Calculated properties

Q: What does PBEsol give for tetragonal intermetallic CaMgAg₅ (I4̄m2, no. 119)?
A: The volume is 19.2 Å³ per atom.

Q: What does PET-OMat-S (machine-learned potential) give for tetragonal ScPt₅Si (scandium platinum silicide) (P4/mmm, no. 123)?
A: The volume is 16.0 Å³ per atom.

Q: What does r2SCAN give for tetragonal intermetallic CoPt₂Ni (P4/mmm, no. 123)?
A: The volume is 13.2 Å³ per atom.

Q: What does r2SCAN give for IrRh2Ni2Al5 (R3m)?
A: The volume is 12.8 Å³ per atom.

Task: estimate the r2SCAN result for BaAl2B2O7 (R32).
Answer: volume 14.9 Å³ per atom

Q: What does MACE-MPA-0 (machine-learned potential) give for trigonal intermetallic CuAuAg₇ (P312, no. 149)?
A: The volume is 17.4 Å³ per atom.

Q: What does PBEsol give for Fe2CoNi (Pmmm)?
A: The volume is 10.8 Å³ per atom.

Task: estimate the HSE06 result for monoclinic Li₄Ge₂S₅O (Cm, no. 8).
Answer: volume 18.1 Å³ per atom

Task: estimate the BEEF-vdW result for trigonal SnGeTe₃ (P3̄1m, no. 162).
Answer: volume 34.2 Å³ per atom

Q: What does rev-vdW-DF2 give for monoclinic GeBi₂Se₄ (Cm, no. 8)?
A: The volume is 27.3 Å³ per atom.

Task: estimate the PET-OMat-S (machine-learned potential) result for cubic intermetallic ScRhPtZn (F4̄3m, no. 216).
Answer: volume 15.6 Å³ per atom

Q: What does SevenNet-0 (machine-learned potential) give for orthorhombic Mg₂AgAuO₄ (magnesium silver gold oxide) (Cmmm, no. 65)?
A: The volume is 12.5 Å³ per atom.

Q: What does AM05 give for tetragonal SiTe₂ (P4₁2₁2, no. 92)?
A: The volume is 33.1 Å³ per atom.

Q: What does PET-OMat-S (machine-learned potential) give for monoclinic CaPdGa₂Si (calcium palladium gallium silicide) (C2, no. 5)?
A: The volume is 18.7 Å³ per atom.

Q: What does vdW-DF3-opt1 give for orthorhombic Cs₄Cu₃AgO₄ (cesium copper silver oxide) (Fmm2, no. 42)?
A: The volume is 23.9 Å³ per atom.

Task: estimate the MACE-MPA-0 (machine-learned potential) result for Ba2Ag (I4/mmm).
Answer: volume 45.1 Å³ per atom